Computed values

LDA (VWN) predicts that the (10-10) face of Ta<sub>2</sub>Nb in P-3m1, no. 164 (4.0 Å film) (remark: doubtful: it includes the strain energy of another functional's geometry) has a γ<sub>surf</sub> of 2.99 J/m2.

hybrid DFT (HSE06) gives the (010) face of CaBiS<sub>2</sub>Br in C2/m, no. 12 (8.0 Å film) a γ<sub>surf</sub> of 0.39 J/m2.

MACE-MPA-0 (machine-learned potential) gives the (110) face of Y<sub>2</sub>CoAg in P4/mmm, no. 123 (9.5 Å film) a γ<sub>surf</sub> of 0.94 J/m2.

DFT (PBEsol) predicts that the (11-20) face of SrCuGe in P6<sub>3</sub>/mmc, no. 194 (4.1 Å film) has a γ<sub>surf</sub> of 1.00 J/m2.